Compound, Symmetry, Case, Method, Remark, Result, measured
WMo₂, I4/mmm, -, PW91, -, density of states within about 0.2 eV of the Fermi level 0.586 states/eV per atom, -
Ga₂NAs, P3m1, in the unit cell of Ga₂NP, DFT (PBEsol), -, density of states within about 0.2 eV of the Fermi level 0.098 states/eV per atom, -
In₂CoNiBi₂, R3m, +1.5% axial strain in the [0001] direction, DFT (PBEsol), -, "density of states within about 0.2 eV of the Fermi level 0.706 states/eV per atom; energy relative to the unstrained cell 0.572 meV/atom; uniaxial stress, positive in tension 0.558 GPa", -
HgMnTe₂, P-3m1, in the unit cell of CdMnTe₂, DFT (PBEsol), -, density of states within about 0.2 eV of the Fermi level 0.575 states/eV per atom; mean Fermi velocity 4.535 10⁵ m/s; spin polarisation near the Fermi level 18.47 %; largest spin moment on one atom 3.496 μB, -
rock-salt HfC, Fm-3m, +1% biaxial strain in the (001) plane, RPBE, -, "density of states within about 0.2 eV of the Fermi level 0.139 states/eV per atom; energy relative to the unstrained cell 4.030 meV/atom; mean in-plane stress, positive in tension 5.103 GPa", -
TaC, P6₃/mmc, from an initial WZ structure, DFT (r2SCAN), -, density of states within about 0.2 eV of the Fermi level 0.414 states/eV per atom; energy relative to the rocksalt structure 138.6 meV/atom, -
NbTi₃Si₂Ge₂, Pmmm, -, DFT (PBEsol), -, density of states within about 0.2 eV of the Fermi level 0.610 states/eV per atom, -
CoFe, P-6m2, -, DFT (PBE), -, density of states within about 0.2 eV of the Fermi level 1.829 states/eV per atom; mean Fermi velocity 2.447 10⁵ m/s, -
Co₂NiAg, F-43m, at 10 gigapascals, DFT (r2SCAN), -, density of states within about 0.2 eV of the Fermi level 0.755 states/eV per atom; mean Fermi velocity 3.472 10⁵ m/s; spin polarisation near the Fermi level -62.27 %; largest spin moment on one atom 2.118 μB, -
CoPdCuIn, F-43m, on the lattice of CoNiCuIn, DFT (LDA), doubtful, density of states within about 0.2 eV of the Fermi level 0.804 states/eV per atom, -
HgZnSe2, R-3m, -, DFT (PBE), -, density of states within about 0.2 eV of the Fermi level 0.389 states/eV per atom, -
LiMnSb₂, P4/nmm, -, DFT (PBEsol), doubtful, density of states within about 0.2 eV of the Fermi level 0.610 states/eV per atom, -
NbWS₂Te₂, P-6m2, +5.4% shear deformation between [11-20] and [1-100], PBE+D3(BJ), -, density of states within about 0.2 eV of the Fermi level 0.606 states/eV per atom; energy relative to the unstrained cell 8.544 meV/atom; shear stress 2.709 GPa, -
B2 TiRu, Pm-3m, -, AM05, -, density of states within about 0.2 eV of the Fermi level 0.261 states/eV per atom; mean Fermi velocity 6.900 10⁵ m/s, -
MnZn, Pm-3m, -, DFT (r2SCAN), -, density of states within about 0.2 eV of the Fermi level 0.485 states/eV per atom; mean Fermi velocity 6.333 10⁵ m/s; spin polarisation near the Fermi level -40.50 %; largest spin moment on one atom 3.734 μB, "Mn0.50Zn0.50 (alloy, β1, CsCl type, Pm-3m): ordered moment 3.4 μB (for Mn, canted, total Mn moment, neutron diffraction)"
CaAgZn, C2/m, +1.5% (001) biaxial strain, WC, -, "density of states within about 0.2 eV of the Fermi level 0.549 states/eV per atom; energy relative to the unstrained cell 3.539 meV/atom; mean in-plane stress, positive in tension 1.693 GPa", -
α-WC, -, -3% (0001) biaxial strain, DFT (r2SCAN), -, density of states within about 0.2 eV of the Fermi level 0.140 states/eV per atom, -
TaTiW₂, Pmmm, -, WC, -, density of states within about 0.2 eV of the Fermi level 1.250 states/eV per atom; mean Fermi velocity 4.423 10⁵ m/s, -
BiAlAsSb, R3m, -, DFT (PBE), -, density of states within about 0.2 eV of the Fermi level 0.516 states/eV per atom; mean Fermi velocity 8.065 10⁵ m/s, -
PdPtSi₂, Pmn2₁, "(001) plane strained biaxially by +3%, remaining dimensions unchanged", rSCAN, -, density of states within about 0.2 eV of the Fermi level 0.254 states/eV per atom, -
Ag₃Cd, Pnnm, "(100) plane strained biaxially by +1%, remaining dimensions unchanged", PW91, -, density of states within about 0.2 eV of the Fermi level 0.276 states/eV per atom, -
MoVS3Se, P3m1, "-3.6% biaxial strain in the (0001) plane, other dimensions held", WC, -, density of states within about 0.2 eV of the Fermi level 0.504 states/eV per atom; largest spin moment on one atom 0.001 μB, -
MnVAsP, P3m1, at 3 gigapascals, DFT (PBEsol), -, density of states within about 0.2 eV of the Fermi level 0.695 states/eV per atom; mean Fermi velocity 2.299 10⁵ m/s; spin polarisation near the Fermi level 4.60 %; largest spin moment on one atom 1.699 μB, -
Pt₃Ni₃Ge₂Si, Pm, -1.5% (001) biaxial strain, DFT (r2SCAN), -, density of states within about 0.2 eV of the Fermi level 0.241 states/eV per atom, -